formula, space group, system, theory, remark, result
the gas-phase reaction CrCp2 + HF → CrCpF + CpH, -, -, CCSD(T)//PBE0-D3(BJ), not checked against measurements; a ground state's spin is unsure; the program warned about an electronic state, "heat of reaction at 298 K (ΔH, negative if exothermic) 29.9 kJ mol⁻¹"
α-cristobalite SiO2(101) with 4.9 single silanols per nm², -, "band of the C-H stretch of CH bonded to two C and Hf (8 modes per cell) at the reacting site after the step O-H* + Hf(MeCp)2Me(OMe) → O-Hf(MeCp)2(OMe)* + CH4, 1.6 nm² cell", GGA-PBEsol, the product may have lower forms, mean internuclear distance r of the bonds taking part in the stretch 1.092 Å
cubic AlIn3As4, P-43m, "Ru(In), an ordered alloy", r²SCAN+rVV10, the spin is unsure, unpaired electron count at charge +1 0.0; unpaired electron count at charge 0 1
gas-phase ion-pair formation e⁻ + RhCp(CO)(NCMe) → Rh(CO)(NCMe)⁺ + Cp⁻ + e⁻, -, NCMe: acetonitrile, r²SCAN-D4//ωB97X-D3(BJ), not checked against measurements; a ground state's spin is unsure, thermochemical reaction threshold ΔE(0 K) 8.17 eV
β-Si3N4(10-10) with 4.5 NH2 and 4.5 NH per nm², -, -, r²SCAN+rVV10, "a thin slab's edges, which may be those of its other face", valence band maximum relative to vacuum -4.80 eV
the gas-phase dissociative electron attachment e⁻ + SiMe3(OCH2CF3) → SiMe2(OCH2CF3) + CH3⁻, -, -, ωB97M-V//ωB97X-D3(BJ), not checked against measurements, thermochemical reaction threshold ΔE(0 K) 4.03 eV
the gas-phase dissociative electron attachment e⁻ + ZrCl3I → ZrCl3⁻ + I, -, -, B2GP-PLYP-D3(BJ)//ωB97X-D3(BJ), not checked against measurements; a ground state's spin is unsure; spin-contaminated, thermochemical reaction threshold ΔE(0 K) 2.26 eV
the aqueous oxidation of the Si-H bond of Si(NH2)3-H (a cluster model of hydrogen-rich nitride or polysilazane) by peracetic acid, -, "3 further explicit waters, etchant at 1 mol/L, multistep oxidation", r²SCAN-D4/SMD//B3LYP-D4, "this method missed its lab check; the change with temperature is unreliable; probably overstates the barrier, as another protonated group would leave first", base-10 logarithm of the per-bond Eyring rate in s⁻¹ at 80 °C and an etchant concentration of 1 mol L⁻¹ 9.0
gas-phase reaction CH2CHC(O)CHCHCCH → CHCCHCHCO + CH2CH, -, -, optB88-vdW//PBE0-D3(BJ), not checked against measurements, ΔH_rxn at 298 K 341.2 kJ mol⁻¹
H3O⁺-assisted Si–O bond scission by HF in the aluminum silicate cluster Si(OH)3-OAl(OH)2(H2O) in water, -, "3 further explicit waters, etchant at 1 mol/L, its parts already together, an alternative to the lowest path found, associative path", PBE0-D3(BJ)/SMD//B3LYP-D4, "this method missed its lab check; the metal has fewer neighbors than in many solids, so may react far more easily than its film; the metal may hold too few waters; forms with a further bridge, which can be much lower, were left out", "overall free-energy barrier ΔG‡ (25 °C, largest climb from the reactants or any earlier minimum) 55.4 kJ mol⁻¹"
reaction GeF2I2(g) + e⁻ → GeFI2(g) + F⁻(g), -, -, CCSD(T)//ωB97X-D3(BJ), not checked against measurements, thermochemical reaction threshold ΔE(0 K) 1.71 eV
gaseous RuO2⁺, -, cation of: ruthenium dioxide, ωB97M-V//ωB97X-D3(BJ), -, ground-state multiplicity 2
low-density a-InGaZnO4 (ρ = 4.75 g/cm³), -, "Zn atom (neighbours O at 1.89, 2.04, 2.04 and 2.14 Å; nearest metal Ga at 2.70 Å), defect-free, quenched sample 8", HSE06 ΔSCF on r²SCAN geometries, not checked against measurements; a learned potential made the glass, Zn 2p binding energy relative to the average for zinc in the defect-free film 0.56 eV
anatase-type TiO2 containing 2 oxygen vacancies and 4 Ti-site Al for every 12 formula units, -, "one quasi-random cell, stress-free, space group P1", r²SCAN+rVV10, not checked against measurements, mean bond distance around Ti 1.905 Å; minimum Ti bond distance d_min 1.712 Å; Ti-site ECoN 5.1; maximum atomic displacement of Ti relative to its ideal position 0.39 Å; mean bond distance around Al 1.832 Å; minimum Al bond distance d_min 1.759 Å
the reaction Ta(NH3)Br2* → TaBr2* + NH3* on N-terminated ε-TaN(10-11), -, -, r²SCAN+rVV10//rev-vdW-DF2, the same calculation in rev-vdW-DF2 missed its lab check, "ETS − EIS, with the adsorbed reactant as initial state 0.56 eV"
tetragonal (P42/nmc) Hf0.5Zr0.5O2 with Ba on 3.12% of the cation sites and compensating vacancies on 1.56% of the O sites, -, "clamped to the polar phase's (111) plane at +3% biaxial strain, in its own lowest orientation, one quasi-random Zr16Hf15BaO63 cell", HSE06 on r²SCAN+rVV10 geometries, "not checked against measurements; the tetragonal cell is distorted, and is tetragonal only on average", calculated electronic band gap (counting any defect levels) 5.40 eV